[DFT-r2SCAN] amorphous ternary oxide containing gallium and zinc in a mole ratio of 1 to 2, Zn atom (bonded to 3 O and 1 H; to 4 O without the defect; 1.68 Å from the defect) at interstitial H (charge -1; as H on metal; nearest metals Ga at 1.7 Å, Zn at 1.7 Å, Ga at 2.6 Å, Zn at 2.9 Å and Zn at 3.3 Å) (remark: such values missed their lab check; a learned potential made the glass; usually not the lowest form at this charge): ⁶⁷Zn NMR quadrupolar coupling parameter C_Q = -18.8 MHz, ηQ = 0.32
[LAK on r2SCAN geometries] amorphous ternary oxide containing gallium and zinc in a mole ratio of 1 to 5, Zn atom (neighbours O at 1.90, 1.92, 1.96 and 2.38 Å; nearest metal Zn at 2.58 Å; 2.24 Å from the defect) at an O vacancy (charge +2; the missing O was bonded to 4 Zn; nearest metals Zn at 1.6 Å, Zn at 1.9 Å, Zn at 2.2 Å, Zn at 2.5 Å and Zn at 3.1 Å) (remark: such values missed their lab check; a learned potential made the glass; includes a lasting rearrangement of the glass): ⁶⁷Zn NMR quadrupolar coupling parameter C_Q = 44.3 MHz, ηQ = 0.37